non-crystalline InGaZnO4, Ga atom (bonded to 4 O; 3.03 Å from the defect) at an O vacancy (charge 0; the missing O was bonded to 2 In and 1 Ga; nearest metals In at 1.9 Å, In at 1.9 Å, Ga at 3.0 Å, In at 3.1 Å and Ga at 3.5 Å) by r2SCAN (remark: such values missed their lab check; a learned potential made the glass) -> nuclear quadrupole coupling constant C_Q of ⁷¹Ga 26.7 MHz, EFG tensor asymmetry 0.46